DFT results

r2SCAN+rVV10 run on vitreous TiSi₂O₆, one He atom, at one cell's lowest site, centred 2.76 Å from the nearest atom of the undisturbed glass, closest contact He to O 2.84 Å, at rest (remark: a learned potential made the glass; bonds of the glass change; counted from a lower form of the glass) finished: Bader charge of He = -0.01 e, largest displacement of an atom of the glass = 0.73 Å, strain energy of the glass = 0.00 eV
r²SCAN run on Al (space group Fm-3m), He trapped at a vacancy, He next to 12 Al finished: Bader charge of He = -0.10 e, Bader volume of He = 6.3 Å³
r2SCAN+rVV10 run on vitreous Sc₂O₃, one He atom, at one cell's lowest site, centred 2.08 Å from the nearest atom of the undisturbed glass, closest contact He to O 2.51 Å, at rest (remark: a learned potential made the glass; bonds of the glass change) finished: Bader charge of He = -0.04 e, largest displacement of an atom of the glass = 0.98 Å, strain energy of the glass = 0.10 eV, strain energy that stays once the gas is removed = 0.08 eV
r2SCAN+rVV10 run on vitreous As₂Se₃, one He atom, at one cell's bottleneck, centred 2.08 Å from the nearest atom of the undisturbed glass, closest contact He to Se 2.61 Å, at the transition state (remark: a learned potential made the glass; a lower path may be missing) finished: Bader charge of He = -0.04 e, largest displacement of an atom of the glass = 0.59 Å, strain energy of the glass = 0.20 eV